Crystal	System	Theory	Remark	Result
amorphous Ga-Zn-O with Ga:Zn = 1:1	O atom (neighbours Ga at 1.88 Å (which has 5 O), Ga at 1.89 Å (4 O), Zn at 1.95 Å (5 O), Zn at 2.47 Å (5 O)), defect-free, quenched sample 7	HSE06 ΔSCF on r²SCAN geometries	not checked against measurements; a learned potential made the glass	core-electron binding energy shift ΔCEBE of O 1s from the O mean in the defect-free film -0.40 eV
In-Ga-Zn oxide (amorphous, 3:1:1 metal atomic ratio)	O atom (of those within 4 Å) whose 1s level changes most at an O vacancy (charge +2)	HSE06 ΔSCF on r²SCAN geometries	not checked against measurements; a learned potential made the glass; without the cell's charged background, about 0.2 eV higher per unit of positive charge; some sites aren't minima in HSE06; some sites include a lasting rearrangement of the glass	O 1s BE shift vs. the defect-free film's O mean (average of the 4 sites with 4 In as bonded neighbors) 0.52 eV; O 1s XPS binding-energy shift from the element's average in the defect-free film (mean over the 5 sites with a bonding environment of 1 In, 1 Ga and 1 Zn) 0.19 eV